We ran r2SCAN+D4 on FrAuI2Cl (space group I4/mmm) and found that its me* is 0.27 mₑ.